{"formula": "lone Ag adatom on 3% biaxially compressed Rh(111)", "xc": "PBEsol", "shortest distance to an Rh atom at the transition state of the lowest-barrier hop [angstrom]": 2.62, "height h at the TS of the most favorable hop, above the top atom of the clean surface [angstrom]": 2.23, "Bader charge at the transition state for the most favourable hop [e]": 0.15, "abs(m_s) of the adatom from Hirshfeld partitioning, saddle point of the lowest-barrier hop [μB]": 0.00}